AgCd2AlTe4 (silver cadmium aluminum telluride) (No. 121) / AFQMC on cohesion (against r2SCAN+rVV10) / auxiliary-field quantum Monte Carlo correction to the cohesive energy: -0.14 eV/atom
CuMg2InS4 (copper magnesium indium sulfide) (No. 121) / AFQMC on cohesion (against r2SCAN) / auxiliary-field quantum Monte Carlo correction to the cohesive energy: 0.03 eV/atom
AsBeNaO4 (No. 82) / AFQMC on cohesion (against r2SCAN) / auxiliary-field quantum Monte Carlo correction to the cohesive energy: 0.01 eV/atom
magnesium aluminium oxide spinel / AFQMC on cohesion (against r2SCAN) / auxiliary-field quantum Monte Carlo correction to the cohesive energy: 0.01 eV/atom
cubic perovskite rubidium lead trichloride (No. 221) / AFQMC on cohesion (against r2SCAN) / auxiliary-field quantum Monte Carlo correction to the cohesive energy: 0.13 eV/atom
zinc-blende CdSe (F-43m) / AFQMC on cohesion (against r2SCAN+rVV10) / auxiliary-field quantum Monte Carlo correction to the cohesive energy: -0.14 eV/atom
lead aluminate (No. 40) / AFQMC on cohesion (against r2SCAN) / auxiliary-field quantum Monte Carlo correction to the cohesive energy: 0.03 eV/atom
Ba2SeO5 (I4mm) / AFQMC on cohesion (against r2SCAN) / auxiliary-field quantum Monte Carlo correction to the cohesive energy: -0.02 eV/atom
BCa3N3 (No. 123) / AFQMC on cohesion (against r2SCAN) / auxiliary-field quantum Monte Carlo correction to the cohesive energy: -0.20 eV/atom
Mg3MoN4 (magnesium molybdenum nitride) (No. 121) / AFQMC on cohesion (against r2SCAN) / auxiliary-field quantum Monte Carlo correction to the cohesive energy: -0.01 eV/atom
MgZrN2 (magnesium zirconium nitride) (No. 141) / AFQMC on cohesion (against r2SCAN) / auxiliary-field quantum Monte Carlo correction to the cohesive energy: 0.07 eV/atom
AsRb2S3 (No. 12) / AFQMC on cohesion (against r2SCAN+rVV10) / auxiliary-field quantum Monte Carlo correction to the cohesive energy: -0.04 eV/atom
RaSi7P10 (P1) / AFQMC on cohesion (against r2SCAN) / auxiliary-field quantum Monte Carlo correction to the cohesive energy: 0.13 eV/atom
AsK3O4 (No. 121) / AFQMC on cohesion (against r2SCAN) / auxiliary-field quantum Monte Carlo correction to the cohesive energy: 0.04 eV/atom
AsCl2Li5Se4 (No. 38) / AFQMC on cohesion (against r2SCAN+rVV10) / auxiliary-field quantum Monte Carlo correction to the cohesive energy: 0.01 eV/atom
CaPbTe2 (calcium lead telluride) (No. 166) / AFQMC on cohesion (against r2SCAN+rVV10) / auxiliary-field quantum Monte Carlo correction to the cohesive energy: -0.13 eV/atom
chalcopyrite CuInS2 (I-42d) / AFQMC on cohesion (against r2SCAN) / auxiliary-field quantum Monte Carlo correction to the cohesive energy: 0.05 eV/atom
LiMgN (Pnma) / AFQMC on cohesion (against r2SCAN) / auxiliary-field quantum Monte Carlo correction to the cohesive energy: 0.01 eV/atom
ClLi3Se3Te (No. 160) / AFQMC on cohesion (against r2SCAN+rVV10) / auxiliary-field quantum Monte Carlo correction to the cohesive energy: -0.03 eV/atom
dilithium oxide (No. 225) / AFQMC on cohesion (against r2SCAN) / auxiliary-field quantum Monte Carlo correction to the cohesive energy: 0.05 eV/atom
β-strontium carbodiimide / AFQMC on cohesion (against r2SCAN) / auxiliary-field quantum Monte Carlo correction to the cohesive energy: -0.10 eV/atom
Cs2O2SSi (No. 12) / AFQMC on cohesion (against r2SCAN+rVV10) / auxiliary-field quantum Monte Carlo correction to the cohesive energy: -0.07 eV/atom
Br4K2Te (No. 139) / AFQMC on cohesion (against r2SCAN+rVV10) / auxiliary-field quantum Monte Carlo correction to the cohesive energy: -0.05 eV/atom
gamma-lithium aluminium oxide / AFQMC on cohesion (against r2SCAN) / auxiliary-field quantum Monte Carlo correction to the cohesive energy: 0.02 eV/atom
GeO4Ti (No. 65) / AFQMC on cohesion (against r2SCAN) / auxiliary-field quantum Monte Carlo correction to the cohesive energy: -0.04 eV/atom
MgGeAs2 (I-42d) / AFQMC on cohesion (against r2SCAN) / auxiliary-field quantum Monte Carlo correction to the cohesive energy: 0.03 eV/atom
Li2CdO2 (lithium cadmium oxide) (No. 164) / AFQMC on cohesion (against r2SCAN) / auxiliary-field quantum Monte Carlo correction to the cohesive energy: 0.04 eV/atom